Computed values

## Zn8Se7Te (R3m), -1.5% uniaxial strain along [0001]
PBEsol results
mean transverse strain: 0.380 %

## WMoS$_4$ (R3m, #160), (0001) in-plane biaxial strain of -2.4%
PBE+D3(BJ) results
mean electron mass: 0.51 m_e

## Sn$_5$GeSi$_2$ (Cm, #8)
r2SCAN results
volume: 29.5 Å³/atom

## Ba$_2$TiSnO$_6$ (P4/mmm, #123)
PBE results
remark: without LO-TO splitting
top optical phonon: 685 cm-1

## BaMnAsBi (I4/mmm, #139)
r2SCAN results
net moment: 0.00 μB/atom

## InGa3Al2P6 (Cm)
HSE06@PBE results
computed smallest direct gap: 2.125 eV

## BaMnSe$_2$O$_7$ (Ama2, #40)
PBE+U results
lattice constant a: 5.435 Å
lattice constant b: 15.25 Å
lattice constant c: 7.665 Å

## HfZr$_2$SiO$_8$ (C2/m, #12), uniaxial strain ∥ [100]: -3%
PBEsol results
mean electron mass: 0.66 m_e